First-principles data

Task: estimate the r2SCAN result for LiCuZrSeS2 [Cmcm].
Answer: electron effective mass along [100] 0.28 m₀, electron mass parallel to the b-axis 4.8 m₀ and electron effective mass along the c axis 10 m₀